Simulation summary

## hexagonal Ag3Pd2Sr (P6/mmm)
r²SCAN results
formation energy per atom: -0.34 eV per atom

## hexagonal Al3Ga2Sr3 (P63/mmc)
r²SCAN results
formation energy per atom: -0.43 eV per atom